Calculated properties

Task: estimate the DFT (PBEsol) result for GaInHgTe4 (#82) (+2.25% equibiaxial strain in (001)).
Answer: electron band mass 0.07 m₀

Q: What does BLYP give for GeSiO4 (F-43m)?
A: The electron band mass is 0.49 m₀.